DFT results

With HSE06@PBE, we obtain for a nanosheet of MoTe2 an ionisation energy of 4.94 eV. With PBEsol, we obtain for a nanosheet of MoSe2 (biaxial in-plane strain ε = -0.5%) an ionisation energy of 5.34 eV. With HSE06, we obtain for a nanosheet of ZrSe2 an ionisation energy of 6.00 eV. Calculations on a nanosheet of SnSb2Te4 (biaxial in-plane strain ε = +1.5%) with PBE yield an ionisation energy of 5.02 eV. With PBEsol, we obtain for a nanosheet of GeSb2SeTe3 (uniaxial Δa/a_0 = +1% at fixed transverse dimensions, with a the shortest lattice vector) (remark: doubtful) an ionisation energy of 5.00 eV. With HSE06, we obtain for a nanosheet of TiZrSe4 (same cell size and shape as HfZrSe4) (remark: doubtful: the step to a band edge, which was taken from another method's bands, may not hold here) an ionisation energy of 5.88 eV. With r2SCAN, we obtain for a nanosheet of WSeTe (remark: doubtful) an ionisation energy of 5.47 eV. With r2SCAN, we obtain for a nanosheet of Ta2NiS5 an ionisation energy of 5.46 eV. With PBE, we obtain for a sheet of Mo2SSe3 (remark: doubtful) an ionisation energy of 5.26 eV. With PBEsol, we obtain for a nanosheet of As2Sb2S3Te2Se (remark: doubtful) an ionisation energy of 4.97 eV. With PBEsol, we obtain for a nanosheet of HfS2 (biaxial in-plane strain ε = -1.5%) an ionisation energy of 6.10 eV. With HSE06@PBE, we obtain for a nanosheet of Ge4NH4I (remark: doubtful) an ionisation energy of 5.05 eV. Calculations on a sheet of BP with PBEsol0 yield an ionisation energy of 5.80 eV. With PBE, we obtain for a nanosheet of CoBr2 (biaxial in-plane strain ε = +1.5%) an ionisation energy of 5.65 eV. With PBE, we obtain for a nanosheet of W3MoS8 (+1% in-plane uniaxial strain perpendicular to the shortest lattice vector) an ionisation energy of 5.65 eV. Calculations on a nanosheet of W2SSe3 (-0.8% in-plane uniaxial strain perpendicular to the shortest lattice vector) with HSE06@PBE (remark: doubtful) yield an ionisation energy of 5.54 eV.